1. Au_6 cluster on low-cristobalite SiO2(101) with 4.9 single silanol groups per square nanometre, not reacted with the substrate: r2SCAN+rVV10 (remark: this method missed its lab check; the flat form isn't level) energy of the heaped or upright form less the flat-lying form -0.50 eV
2. a 5-atom Ru cluster on bare tetragonal W2N(001), of the β-Mo2N type, unreacted with the surface: GGA-PBEsol (remark: the same calculation in r2SCAN+rVV10 missed its lab check; a larger cell may hold a lower, longer shape; rests on an intact structure that is metastable against reacting with the surface; the surface is metastable, as it has a lower form) energy of the heaped or upright form less the flat-lying form 0.88 eV
3. nickel cluster containing 4 atoms, supported on copper(111), not reacted with the substrate: RPBE (remark: the same calculation in r2SCAN+rVV10 missed its lab check) energy of the heaped or upright form less the flat-lying form 0.27 eV
4. a 6-atom Co cluster on monolayer WSe2, unreacted with the surface: rev-vdW-DF2 (remark: the same calculation in r2SCAN+rVV10 missed its lab check; rests on an intact structure that is metastable against reacting with the surface) energy of the heaped or upright form less the flat-lying form -1.72 eV